DFT results

Within DFT (PBE), ordered KTa0.5Nb0.5O3 [No. 160] is found to have a unit-cell edge length a of 5.715 angstrom and a c of 14.04 angstrom.